GGA-PBEsol predicts that NbTi<sub>3</sub>Si<sub>2</sub>Ge<sub>2</sub> in Pmmm (5 GPa) has a density of electronic states g(E) within roughly 0.2 eV on either side of the Fermi level of 0.593 states/eV per atom.
GGA-PBE predicts that IrPt<sub>3</sub>Si<sub>4</sub> in Pm (-1% strain applied along the [001] axis) has a density of electronic states g(E) within roughly 0.2 eV on either side of the Fermi level of 0.240 states/eV per atom, an E<sub>strained</sub> − E<sub>unstrained</sub> of 1.037 meV atom⁻¹ and a longitudinal stress in uniaxial tension (+) or compression (−) of -2.147 GPa.
GGA-PBE gives Ta3W3C2N in P3 a density of electronic states g(E) within roughly 0.2 eV on either side of the Fermi level of 0.400 states/eV per atom.
vdW-DF-cx gives ScAlTe<sub>2</sub>H<sub>2</sub> in Pmm2 (16 GPa) a density of electronic states g(E) within roughly 0.2 eV on either side of the Fermi level of 0.187 states/eV per atom.
GGA-PBEsol predicts that strontium disilicide in P-3m1 has a density of electronic states g(E) within roughly 0.2 eV on either side of the Fermi level of 0.231 states/eV per atom, an average electron speed at the Fermi level of 6.232 10⁵ m/s, a Hill-averaged shear modulus G<sub>H</sub> of 34.97 GPa, a Hill Young's modulus E<sub>H</sub> of 87.62 GPa, a C<sub>11</sub> of 130.5 GPa and a C<sub>12</sub> of 49.98 GPa.
GGA-PBEsol predicts that Sn<sub>2</sub>AlBiO<sub>6</sub> in Fm-3m (6 GPa) has a density of electronic states g(E) within roughly 0.2 eV on either side of the Fermi level of 0.025 states/eV per atom.
WC predicts that CoPt<sub>2</sub>Ni in P3m1 (ε<sub>biax</sub> = +3% in the (0001) plane) has a density of electronic states g(E) within roughly 0.2 eV on either side of the Fermi level of 1.154 states/eV per atom, an average electron speed at the Fermi level of 3.031 10⁵ m/s, a spin polarisation near the Fermi level of -62.66 % and a largest local magnetic moment (spin contribution) of 1.989 μ_B.
GGA-PBEsol predicts that MnP-type nickel monosilicide (5 GPa) has a density of electronic states g(E) within roughly 0.2 eV on either side of the Fermi level of 0.243 states/eV per atom.